Simulation summary

- oxygen vacancy near the a-Al2O3/a-InGaZn4O7 interface, 3.0 Å deep in the a-Al2O3 layer measured from interface 2, bonded to 3 Al: TASK (remark: one site in one model; a metastable level in HSE06; the same calculation in HSE06 missed its lab check) Fermi level above the amorphous InGaZn4O7 VBM at which charge states +1 and 0 have equal formation energy 1.80 eV
- oxygen vacancy near the a-HfO2/a-InGaZn4O7 interface, 0.9 Å from interface 2 on the amorphous InGaZn4O7 side: TASK (remark: one site in one model; the glass itself may hold the carrier; a nearby site is lower; a lower state of another sort isn't counted; a lower structure may be missing; the same calculation in HSE06 missed its lab check) Fermi level above the amorphous InGaZn4O7 VBM at which charge states +2 and +1 have equal formation energy 0.42 eV